Calculated properties

- a bilayer of α-In2Se3 (fourfold side down) midway between AbBcA BaAcB and AbBcA CbBaC stacking, sites lettered from the bottom, anions in capitals: rev-vdW-DF2 (remark: not checked against measurements; rough, as the gap is nearly or fully closed; a layer's own planes slip at some shifts, so it may keep its form only by symmetry; sensitive to the choice of valence shells) energy relative to AbBcA BaAcB stacking 21.31 meV per unit cell, interlayer spacing between the facing atomic planes 3.113 Å
- 2-atom Ti cluster on bare TiN(111), ending in Ti, lowest flat-lying form: GGA-PBEsol (remark: the slab's magnetism may be an artefact) shortest Ti-Ti distance within the cluster 2.37 Å, shortest distance to a surface Ti atom 2.50 Å, net Bader charge on the cluster -0.16 e, net Hirshfeld spin moment on the cluster 0.2 μB, adhesion energy against the free cluster frozen in this shape (positive if bound) 7.62 eV
- gas-phase reaction Si(OMe)3(StBu) → Si(OMe)3(SH) + Me2C=CH2: transition-state theory on r²SCAN-D4//PBE0-D3(BJ) (remark: not checked against measurements) log10 of the high-pressure rate constant in s⁻¹ (200 °C) -5.9, log10 of the high-pressure rate constant in s⁻¹ (300 °C) -2.4, log10 of the high-pressure rate constant in s⁻¹ (400 °C) 0.1
- amorphous Si3N4 with surface densities of 4.3 NH2 and 4.3 NH per nm², reaction N-H* + CoCp(CO)2 → N-Co(CO)2* + CpH (CoCp(CO)2 = dicarbonyl(cyclopentadienyl)cobalt), 1.16 nm² cell, gas at 10 Pa: transition-state theory on rev-vdW-DF2//r²SCAN+rVV10 (remark: this method missed its lab check on sticking probabilities; its edge-sharing tetrahedra may be unusually reactive; one patch of a glass that a learned potential made; the slab has a lower form; with estimated vibrations) log10 of the net rate per site in s⁻¹, ignoring competing reactions (150 °C) -15.1, log10 of the net rate per site in s⁻¹, ignoring competing reactions (250 °C) -12.7, log10 of the net rate per site in s⁻¹, ignoring competing reactions (350 °C) -11.0, log10 of the net rate per site in s⁻¹, ignoring competing reactions (450 °C) -9.8
- clean Pt(111), reaction C5H14NSi* + H2 → SiMe3(NMe2) + H* at a full inhibitor layer of (dimethylamino)trimethylsilane (bound by SiMe3(NMe2) → SiC5H14N* + ½ H2; 1.8 per nm²), 1.67 nm² cell: RPBE//r²SCAN+rVV10 (remark: r2SCAN+rVV10 missed its lab check on layers' densities and losses) activation barrier (from the adsorbed state) 0.40 eV, transition-state energy (relative to the separated reactants) 0.57 eV, largest barrier from a minimum on the path itself 0.75 eV, reaction energy (from the separated reactants to the adsorbed products) -0.48 eV, reaction energy (from the separated reactants to the separated products) -1.42 eV, desorption energy of the gaseous product -0.93 eV
- monoclinic HfO2 (P21/c), Ir on Hf's site, net spin 3 μB at charge +2 and 2 μB at charge +1, in a metastable form at charge +1: HSE (remark: the spin is unsure; the host also self-traps holes; such barriers missed their lab check, and real ones can be far lower) classical capture barrier from the configuration-coordinate curves (hole capture at charge +1) 0.01 eV, Marcus capture barrier (hole capture at charge +1) 0.00 eV
- a Ge dangling bond (backed by three Ge) with added F near the interface of Al2O3 on Ge(001), 0.3 Å into the Ge from interface 1, the upper (001) face of Ge against Al2O3: HISS (remark: one site in one model; includes a wider rearrangement of the stack; the site was built around H, so may be tight; a lower structure may be missing; the passivant also bonds to other atoms; not checked against measurements) passivation reaction energy (negative if exothermic) exchanging atoms with F2 molecules (Fermi level at mid-gap of Ge) -3.18 eV, passivation reaction energy (negative if exothermic) from HF, releasing 1/2 H2 (Fermi level at mid-gap of Ge) -0.14 eV
- reaction Rh(acac)(CO)2* → Rh(CO)2* + acac* on Rh(111) precovered with 3.8 NH per nm², 1.57 nm² cell, acac: acetylacetonate: rev-vdW-DF2 (remark: this method missed its lab check on clean surfaces' barriers) activation barrier from the adsorbed reactant 1.01 eV, energy of the transition state relative to the gas-phase reactant -1.82 eV, energy of the transition state less that on the clean surface, both relative to the gas 0.49 eV
- F-decorated Σ9 (221)[1-10] symmetric tilt grain boundary in bcc Mo, interstitial, 1.12 solute atoms per nm²: r²SCAN shortest F-Mo distance 2.19 Å, Bader charge of the F solute -0.81 e, expansion normal to the boundary, relative to the clean one 0.10 Å
- the reaction H2* → 2 H* on Ru(0001) precovered with 1.3 PhEt per nm², 1.59 nm² cell, PhEt: ethylbenzene: r²SCAN+rVV10//rev-vdW-DF2 (remark: the same calculation in rev-vdW-DF2 missed its lab check on clean surfaces' barriers; the clean surface's cell may differ in width) energy of the transition state less that on the clean surface, both relative to the gas 0.06 eV
- MgO (Fm-3m), B on Mg's site, in its lowest form at each charge: r²SCAN (remark: not checked against measurements) relaxation volume (charge +1, Fermi level at the valence band top) 3.3 Å³, relaxation volume (charge +1, Fermi level at the conduction band bottom) 13.1 Å³, slope of the formation energy with tensile biaxial strain in the (001) plane (charge +1, Fermi level at the valence band top) -48 meV/%, slope of the formation energy with tensile strain under uniaxial stress along [110] (charge +1, Fermi level at the valence band top, minimum over orientations) -44 meV/%, slope of the formation energy with tensile strain under uniaxial stress along [110] (charge +1, Fermi level at the valence band top, maximum over orientations) -1 meV/%
- gas-phase reaction GeH3(NHMe) → GeH2 + MeNH2: ωB97M(2)//PBE0-D3(BJ) (remark: not checked against measurements) reaction enthalpy at 298 K 152.9 kJ/mol
- C2H2 adsorbed on hydroxylated monoclinic ZrO2(-111), with 4.5 bridging OH per nm², coverage 0.75 per nm², intact: HSE06-D3//r²SCAN+rVV10 (remark: not checked against measurements; a bond of the surface opens) adsorption energy (negative if bound) -0.85 eV
- low quartz (silica), substitutional Ge on the Si site, charge -1, spin 1/2, about C1 symmetry, nucleus: Ge with 4 O at 1.80 to 1.92 Å, part of the defect and with the most spin: HSE (remark: a lower, rearranged state exists) quadrupole coupling eQVzz/h of ⁷³Ge 35.0 MHz, field-gradient asymmetry η 0.89, net spin on the atom (in its Voronoi cell) 0.455 electrons, net s spin on the atom (in its PAW sphere) 0.208 electrons, net p spin on the atom (in its PAW sphere) 0.093 electrons, net d spin on the atom (in its PAW sphere) 0.014 electrons
- hydrogenated amorphous silicon carbonitride (SiCN:H) with 21% H (modelled as Si46N32C26H28), one CO2 molecule, at one cell's lowest site, centred 2.15 Å from the nearest atom of the undisturbed glass, closest contact O to H 2.18 Å, at rest: r²SCAN+rVV10 (remark: the glass is a bond-switching model; for the intact gas, which may also react with the glass) harmonic wavenumber of the guest with the glass held still (7th highest mode) 100 cm-1, harmonic wavenumber of the guest with the glass held still (8th highest mode) 80 cm-1, harmonic wavenumber of the guest with the glass held still (9th highest mode) 70 cm-1
- bixbyite In2O3 (Ia-3), S on O's site, charge +1, spin 1/2, about C1 symmetry, nucleus: In with 5 O at 2.09 to 2.22 Å and 1 S at 2.81 Å, 2.81 Å from the atom with the most spin: DD-PBE0 on HSE06 geometries (remark: this charge is never the stable one; the isotropic part lacks core polarization) isotropic ¹¹⁵In hyperfine coupling a -48.4 MHz, axial ¹¹⁵In hyperfine coupling b (A∥ = a + 2b) 8.68 MHz
- fully passivated Ge(100)-2×1 with one OH on each dimer atom along one side of the row and one H on each along the other, band of the Ge-H stretch of GeH bonded to three Ge (3 modes per cell) at the reacting site before the step O-H* + HfCl4 → O-HfCl3* + HCl, 1.3 nm² cell: r²SCAN+rVV10 harmonic wavenumber of the band's lowest mode 2066 cm-1, harmonic wavenumber of the band's highest mode 2072 cm-1
- interstitial O solute atom at the Σ27 asymmetric grain boundary of bcc W, (1 -4 1)/(-11 -4 5), 35.4°, site ranked 46 of 88 from the most stable by a learned potential, 0.78 solute atoms per nm²: r²SCAN (remark: it moved off that site as it relaxed) shortest O-W distance 2.07 Å, Bader charge of the O solute -1.27 e, Voronoi volume of the O solute 10.8 Å³
- a-InZnO (In:Zn = 1:2), O atom (bonded to 3 In and 1 Zn; 3.88 Å from the defect) at interstitial H (charge -1; as H on metal; nearest metals Zn at 1.5 Å, In at 2.2 Å, Zn at 2.5 Å, In at 2.6 Å and Zn at 2.8 Å): r²SCAN (remark: such values missed their lab check; a learned potential made the glass; usually not the lowest form at this charge; includes a lasting rearrangement of the glass) quadrupole coupling C_Q of ¹⁷O 3.52 MHz, field-gradient asymmetry η 0.26
- Al1 Lu2 Ni2 (Immm, no. 71), r2SCAN structure, axes a < b < c: HSE product ρλ of resistivity and mean free path (constant mean free path, along a) 9.23 ×10⁻¹⁶ Ω m², product ρλ of resistivity and mean free path (constant mean free path, along b) 30.8 ×10⁻¹⁶ Ω m², product ρλ of resistivity and mean free path (constant mean free path, along c) 13.4 ×10⁻¹⁶ Ω m², product ρλ of resistivity and mean free path (constant mean free path, from the conductivity's mean over directions) 13.9 ×10⁻¹⁶ Ω m²
- a-GaZnO (Ga:Zn = 1:1), Zn atom (neighbours O at 1.95, 1.96, 1.97 and 2.08 Å; nearest metal Ga at 3.09 Å; 4.89 Å from the defect) at an O vacancy (charge +1; the missing O was bonded to 1 Ga and 3 Zn; nearest metals Ga at 1.8 Å, Zn at 2.1 Å, Zn at 2.7 Å, Ga at 2.8 Å and Zn at 3.1 Å): LAK on r²SCAN geometries (remark: not checked against measurements; a learned potential made the glass; the isotropic part lacks core polarization; this form is never the stable one in HSE06) isotropic ⁶⁷Zn hyperfine coupling 10.8 MHz, principal ⁶⁷Zn hyperfine value (smallest in size) 9.9 MHz, principal ⁶⁷Zn hyperfine value (middle in size) 10.0 MHz, principal ⁶⁷Zn hyperfine value (largest in size) 12.4 MHz
- cleavage of the Si–N bond of the silicon nitride cluster model Si(NH2)3-N(SiH3)2 by HF in aqueous solution, 3 further explicit waters, etchant at 1 mol/L, associative path: DLPNO-CCSD(T)/CBS//B3LYP-D4 plus ωB97M-V/SMD solvation (remark: this method missed its lab check; in ωB97M-V/SMD it lies below a neighboring minimum, so is no barrier from that side) Gibbs energy of the fifth transition state relative to the separated reactants (Si-N breaks, 25 °C) 14.8 kJ/mol
- vapor-phase conversion of Ta(CH3)3Cl2 and AlH3 into TaH(CH3)3Cl and AlH2Cl by exchange of ligands: CCSD(T)//ωB97X-D3(BJ) (remark: not checked against measurements) reaction enthalpy at 298 K 20.1 kJ/mol
- amorphous Ga2O3, Ga atom (bonded to 4 O; 3.40 Å from the defect) at an O vacancy holding one H (charge +1; as H on metal; the missing O was bonded to 3 Ga; nearest metals Ga at 1.9 Å, Ga at 2.2 Å, Ga at 2.3 Å, Ga at 3.3 Å and Ga at 3.7 Å): r²SCAN (remark: not checked against measurements; a learned potential made the glass; without the cell's charged background, about 0.2 eV higher per unit of positive charge; with the core hole its sign may differ) initial-state Ga 1s binding-energy shift (relative to its element's mean in the defect-free film) 0.22 eV, initial-state Ga 1s binding-energy shift (relative to the same atom without the defect) -0.02 eV
- the bcc W(110) / 4 atomic planes of bcc Ta(110) / hcp Ru(0001) junction, listed from the bottom up, matched at 5:5:6 surface cells, strained by up to 2.7%, each crystal's close-packed rows turned from the last one's by 0° then 19°: GGA-PBEsol (remark: the same calculation in r2SCAN missed its lab check; an idealized interface) work of adhesion (between the lower W and the Ta) 6.57 J/m², work of adhesion (between the Ta and the upper Ru) 5.29 J/m²
- 4H-silicon carbide (P63mc, no. 186), Cr in an interstitial position, with the pure elements as reservoirs: r²SCAN with HSE06 band edges (remark: a lower state may be missing; not checked against measurements) formation energy with Fermi level in mid gap 5.59 eV, most stable charge with Fermi level in mid gap 1 e
- Si0.5Ge0.5(100), with OH on each dimer's Si and H on its Ge, on alternate sides of the row, reaction Ge-H* + aniline → Ge-NHPh* + H2, 1.22 nm² cell, gas at 10 Pa: transition-state theory on rev-vdW-DF2//r²SCAN+rVV10 (remark: this method missed its lab check on sticking probabilities; one random arrangement of the alloy; with estimated vibrations) log10 of the rate constant of the reaction from the adsorbed state in s⁻¹ (250 °C) -3.4
- amorphous In-Ga-Zn oxide (In:Ga:Zn = 1:1:2), O atom (neighbours Zn at 1.90 Å (which has 4 O), In at 2.10 Å (6 O), In at 2.21 Å (6 O)), defect-free, quenched sample 1, 1 eV broadening, energy scale calibrated to ZnO's measured peak: LAK with a full core hole on r²SCAN geometries (remark: such values missed their lab check; a learned potential made the glass) onset of the O K-edge absorption (where the cross-section reaches 0.25 Mb) 531.10 eV, centroid of the O K-edge absorption (over 528 to 548 eV) 538.12 eV, peak energy of the O K-edge absorption (1st of 2 peaks) 533.0 eV, peak energy of the O K-edge absorption (2nd of 2 peaks) 537.9 eV
- bare α-Al2O3(0001), surface O atom (bonded to H and 3 Al; donating an H bond to O; 0.1 Å below the adsorbate-free surface's top heavy atom) beside reacted HCOOH (split into CHO2 (on Al) and H (on O)), coverage 0.73 per nm²: r²SCAN+rVV10 (remark: other products may be lower) bond length O-H 1.02 Å, shortest bond length O-Al 1.80 Å, longest bond length O-Al 1.99 Å, hydrogen-bond length from H to its acceptor (donated to O) 1.53 Å
- neutral Ca atom interacting with a neutral Lu atom in vacuum, lowest electronic state found, spin-unrestricted: scalar-relativistic ωB97M-V (remark: unlike r2SCAN's) net number of unpaired spins (0.4 Å apart) 1, net number of unpaired spins (0.6 Å apart) 1, net number of unpaired spins (1.1 Å apart) 3, net number of unpaired spins (2.8 Å apart) 3
- amorphous In-Ga-Zn oxide (In:Ga:Zn = 4:2:3), O atom (bonded to 2 In and 2 Zn; 2.21 Å from the defect) at interstitial H (charge -1; as a hydroxyl; nearest metals Zn at 2.3 Å, Zn at 2.5 Å, Zn at 2.7 Å, In at 2.7 Å and In at 2.8 Å): r²SCAN (remark: such values missed their lab check; a learned potential made the glass; it may ionize in a larger cell; metals trap two of the electrons, and in HSE06 such forms are almost never as stable as charge +1) quadrupole coupling C_Q of ¹⁷O 3.12 MHz, field-gradient asymmetry η 0.79
- gas-phase reaction B(GeH3)Cl2 → BCl2 + GeH3: ωB97M-V//PBE0-D3(BJ) (remark: not checked against measurements) bond dissociation enthalpy at 298 K 338.8 kJ/mol, Gibbs energy of reaction at 298 K and 1 bar 294 kJ/mol, Gibbs energy of reaction at 500 K and 1 bar 263 kJ/mol, Gibbs energy of reaction at 700 K and 1 bar 233 kJ/mol